First-principles data

Compound, Symmetry, Case, Theory, Remark, Result, lab value
Cu2ZrAs2, P-3m1, -, DFT (LDA), -, E_f -0.52 eV/atom, -
LiCuHgSiS4, No. 82, -, DFT (r2SCAN), without LO-TO splitting, highest Γ-point phonon frequency 515 cm⁻¹, -
BaBi2O4, No. 12, -, r²SCAN+D3(BJ), -, lowest optical phonon frequency at Γ (imaginary shown as negative) 36.98 cm⁻¹, -
Zn3SiGe2P6, C2, -, B3LYP, -, bulk elastic modulus 76 GPa, -
CuIn3Sb2S2, No. 115, -, DFT (PBEsol), -, density of states within about 0.2 eV of the Fermi energy 0.166 states/eV per atom; modulus of rigidity (Hill average) 18.48 GPa; Young's modulus (Voigt–Reuss–Hill average) 49.79 GPa; elastic stiffness coefficient c11 90.99 GPa; elastic stiffness coefficient c12 35.14 GPa; elastic stiffness coefficient c13 45.82 GPa, -
ordered TiPtS1.5Se2.5, No. 6, +0.75% uniaxial strain along [001], rVV10, -, V/N 21.6 Å3/atom, -
L12 titanium trialuminide, No. 221, -0.5% uniaxial strain along [110], DFT (r2SCAN), -, volumetric mass density 3.466 g/cm³; mean nearest-neighbour distance 2.783 Å; shortest Ti nearest-neighbour distance 2.783 Å; maximum distance from Ti to its first-shell neighbors 2.799 Å; mean lateral strain ε_lat 0.102 %, unstrained TiAl3 (I4/mmm): density 3.3 g/cm³
Ga4N2PAs, No. 6, -, PET-OMAD-S (machine-learned potential), -, lowest optical phonon frequency at Γ (imaginary shown as negative) 56.16 cm⁻¹, -